Simulation summary

We ran DFT-r2SCAN on NaSb [F-43m] and found that its density of states within about 0.2 eV of the Fermi energy is 1.932 states/eV per atom, its Fermi velocity averaged over the Fermi surface is 3.087 10⁵ m/s and its total-energy difference E − E_P21/c is 1055 meV per atom.
We ran DFT-PBE on NiCoFeMn [P2/m] (-2.25% biaxial strain in (001), no Poisson relaxation) and found that its density of states within about 0.2 eV of the Fermi energy is 1.524 states/eV per atom, its Fermi velocity averaged over the Fermi surface is 2.253 10⁵ m/s, its spin polarisation near the Fermi level is 8.23 %, its largest local spin magnetic moment μ_spin is 1.906 Bohr magnetons and its average of the two in-plane principal stresses (tension taken as positive) is -9.154 GPa.
When rutile NbO2 [P4_2/mnm] is calculated with PW91, the density of states within about 0.2 eV of the Fermi energy is 0.537 states/eV per atom.
We ran WC on BiInNi4 [P-6m2] (at a pressure of 8 GPa) and found that its density of states within about 0.2 eV of the Fermi energy is 0.682 states/eV per atom.